formula & case & functional & remark & result \\
\hline
($\bar{1}$11) crystal plane of beta-phase ZrF$_4$, as a surface & reaction Zr* + 4 F* + 2 SiBr4(g) → Zr vacancy + ZrF2Br2(g) + 2 SiFBr3(g) at a top Zr atom (originally bonded to 6 F), surface area of 1.80 nm² per cell & HSE06-D3(BJ)//r2SCAN+rVV10 & r2SCAN+rVV10 missed its lab check on which materials etch & overall ΔE per removed atom 1.85 eV \\
surface reaction CH$_2$CC(O)CCHCHC(ads) + O(ads) → CHCC(O)CCHCHC(ads) + OH(ads) on Ir(111) & - & rev-vdW-DF2 & close to its periodic image, so may depend on the cell's size; a much lower path may exist & C–H distance in the transition state, breaking bond 1.28 angstrom; hydrogen-oxygen distance in the activated complex (bond being formed) 1.33 angstrom; magnitude of the TS imaginary frequency with the slab atoms held fixed 1249 1/cm; Bader charge on the adsorbate in the transition state (net) -1.26 e; ZPVE correction to the forward barrier height -0.15 eV \\
Σ = 17 [001](410) symmetrical tilt boundary in diamond cubic carbon & - & DFT (r2SCAN) & not checked against measurements & interfacial energy of the grain boundary 4.069 J m-2; ΔV/A 0.18 angstrom \\
adsorbed SiF$_4$ on Mo(321) & - & detailed balance with unit sticking on optB88-vdW//rev-vdW-DF2 & the same calculation in rev-vdW-DF2 missed its lab check on binding energies & log10 k$_{des}$ (s⁻¹) at 200 °C 11.5; log10 k$_{des}$ (s⁻¹) at 300 °C 12.0; log10 k$_{des}$ (s⁻¹) at 400 °C 12.3 \\
amorphous InGaZnO$_4$ generated with a cooling rate of 270 K/ps & O atom (neighbours Ga at 1.83 Å (which has 4 O), Zn at 1.96 Å (4 O), In at 2.13 Å (6 O)), undefected host, quenched structure no. 1 & DFT (r2SCAN) & not checked against measurements; a learned potential made the glass & O 1s binding energy shift in the initial-state approximation, relative to the O mean in the pristine film -0.09 eV \\
NH$_3$/α-cristobalite SiO$_2$(101) with 4.9 OCH$_3$ nm⁻² & coverage 0.61 per nm², reacted: split into CH5N (with CH3 from the surface, unbound) and H (on O), 1 N-H bond opened & RPBE-D3//r2SCAN+rVV10 & not checked against measurements; other products may be lower & reactive adsorption energy relative to the gas-phase molecule (negative = exothermic) -0.84 eV \\
the gas-phase dissociation InEt3⁺ → InEt2⁺ + C2H5 & - & ωB97M-V//ωB97X-D3(BJ) & not checked against measurements & dissociation energy D_0 0.71 eV \\
Pt(111), with a quarter layer of O in fcc hollows (2×2) & reaction RuCp2 → Ru(C5H5)* + C5H5* (dissociative adsorption), A = 1.07 nm² per surface cell & rev-vdW-DF2//r2SCAN+rVV10 & r2SCAN+rVV10 missed its lab check on barriers; a lower path may exist; its electronic state is in doubt & activation energy with respect to the adsorbed reactant 0.67 eV; transition-state energy relative to the separated reactants -0.05 eV; reverse activation barrier E$_a$(rev) 0.46 eV; overall energy barrier (largest rise from any state to a later one) 0.67 eV \\
first transition state in the aqueous cleavage of the In-O bond of [In(OH)3-OSi(OH)3]⁻ (a cluster model of a silicate of In) by HF & 3 further explicit waters, etchant at 1 mol/L, a path on which the metal first binds the new group; at this point: In-F forms & ωB97M-V/SMD//B3LYP-D4 & - & WBI of the In–O bond to the leaving group 0.52; intrinsic atomic orbital (IAO) charge on the In center 1.60 e; leaving O atom charge (IAO) -1.08 e; bond order (Wiberg) of the nascent In–F bond 0.09 \\
B3-type AlN with Yb at 8.33% cation-site occupancy & 0 GPa, Al$_{44}$Yb$_4$N$_{48}$ quasirandom supercell, single configuration & r2SCAN+rVV10 & - & CN_eff(Al) 4.0; mean bond length around Al 1.899 angstrom; CN_eff(Yb) 4.0; mean bond length around Yb 2.149 angstrom; CN_eff(N) 3.9; mean bond length around N 1.907 angstrom \\
gas-phase reaction SiH3(OPh) → SiH2 + phenol & - & CCSD(T)//PBE0-D3(BJ) & not checked against measurements & reaction enthalpy at 298 K 308.8 kJ mol⁻¹ \\
NiAl-on-NiAl(110) ALD (thermal, Al/Ni-terminated starting surface, Ni(CH$_2$CHCH$_2$)$_2$ → Al(CH$_3$CH(CH$_2$)CH$_3$)3) & doses: 10 Pa for 2 s then 100 Pa for 10 s, with 5 s purges & a mean-field microkinetic model on r2SCAN+rVV10//rev-vdW-DF2 (worse than guessing on published processes) & this model missed its lab check; growth from the precursor alone may be false; the model has no sink for the precursor's carbon, so any that stays limits growth; no growth of NiAl, with solid C favoured; that may be false, as this functional puts deposition too far uphill & net Al atom uptake per ALD cycle at 200 °C 0.00 atoms/nm²; net Ni atom uptake per ALD cycle at 200 °C 0.00 atoms/nm²; net Al atom uptake per ALD cycle at 300 °C 0.00 atoms/nm²; net Ni atom uptake per ALD cycle at 300 °C 0.00 atoms/nm² \\
Si (silicon) & Se-Sn pair (Se$_{Si}$–Sn$_{Si}$), charge 0, atom: Sn with 3 Si at 2.52 Å and 1 Se at 2.70 Å, part of the defect & r2SCAN ΔSCF & such values missed their lab check, which had only other elements; one k-point can split like atoms by about 0.3 eV & Sn 3d XPS chemical shift vs. Sn on the Si site (q = 0) 0.44 eV; initial-state Sn 3d binding-energy shift with respect to the Sn_Si defect with charge 0 0.61 eV; final-state component of the Sn 3d CLS (vs. Sn_Si with q = 0) -0.17 eV \\
clean NiSi(010) surface (indexed in Pnma with b as the shortest axis) & surface Si atom (bonded to 4 Ni and Si, and to C of the adsorbate; 0.2 Å above the adsorbate-free surface's top heavy atom) beside reacted ZnMe2 (split into CH3Zn (on Ni and Si) and CH3 (on Si)), surface coverage 0.89 nm⁻² & PBEsol ΔSCF on r2SCAN+rVV10 geometries & its lab check passed, but had no case like this; the thin slab distorts; the surface is metastable, as it has a lower form; other products may be lower & Si 2p3/2 core-level binding energy relative to E$_F$ (calibrated against one experimental peak) 99.56 eV; ΔBE(Si 2p3/2) vs. the substrate peak -0.20 eV \\
bare Cu(111) & C atom (bonded to 2 H, C and S) of intact adsorbed BuSH, coverage 1.14 per nm² & RPBE ΔSCF on r2SCAN+rVV10 geometries & its lab check passed, but had no case like this & C 1s core-level binding energy relative to E$_F$ (calibrated against one experimental peak) 285.32 eV \\
wurtzite AlN with 33.3% In on the cation sublattice & (0001) film, biaxial strain ε = +2%, one Al$_{32}$In$_{16}$N$_{48}$ quasirandom cell, no domain walls & DFT-PBEsol & not checked against measurements & elastic stiffness constant C$_{11}$ 281 GPa; elastic stiffness constant C$_{12}$ 101 GPa; elastic stiffness constant C$_{13}$ 97 GPa; elastic stiffness constant C$_{33}$ 271 GPa; elastic stiffness constant C$_{44}$ 87 GPa \\